formula	symmetry	functional	result
In4PdIrY2	Amm2	DFT-r2SCAN	bare conduction-electron plasma energy E_p 3.92 eV; smallest eigenvalue of the unscreened plasma frequency tensor 3.54 eV; energy of the lowest-lying plasmon 12.66 eV; −Re(ε)/Im(ε) at a wavelength of 633 nm 0.05; solar absorptance α_s (opaque) 44 %; VLT (10 nm film) 28 %
V3TlS5	C2/m	DFT-r2SCAN	occupied S 3p band centre relative to E_F -3.79 eV
PbThP2O8	P-1	DFT-r2SCAN	P–O nearest-neighbor distance 1.53 Å; Th–O nearest-neighbor distance 2.40 Å; Pb–O nearest-neighbor distance 2.51 Å
AlPdLa	P-62m	DFT-r2SCAN	EFG tensor eigenvalue V_zz for La 13.6 ×10²¹ V/m²; η_Q(La) 0.56; modulus of the lanthanum nuclear quadrupole coupling e²Qq/h 67.7 MHz; highest zero-field quadrupole resonance frequency of the La nuclei 14.0 MHz; EFG tensor eigenvalue V_zz for Al -1.06 ×10²¹ V/m²; η_Q(Al) 0.38
BeCdBr4	P-42c	r2SCAN+rVV10	EFG tensor eigenvalue V_zz for Br -23.5 ×10²¹ V/m²; η_Q(Br) 0.82; modulus of the bromine nuclear quadrupole coupling e²Qq/h 175 MHz; highest zero-field quadrupole resonance frequency of the Br nuclei 96.8 MHz
Ce2NBr	P63/mmc	DFT-r2SCAN	Ce–N nearest-neighbor distance 2.52 Å; Ce–Br nearest-neighbor distance 3.20 Å
VCr2Fe	F-43m	DFT-r2SCAN	mean net atomic charge of V from Bader analysis 0.63 e; mean net atomic charge of Cr from Bader analysis -0.03 e; mean net atomic charge of Fe from Bader analysis -0.57 e
OsMnNa2O6	I4/m	r2SCAN+U	n(Mn 3d) per atom summed over filled states 4.9; occupied Mn 3d band centre relative to E_F -4.02 eV; n(Os 5d) per atom summed over filled states 4.9; occupied Os 5d band centre relative to E_F -6.55 eV; n(O 2p) per atom summed over filled states 4.9; occupied O 2p band centre relative to E_F -3.98 eV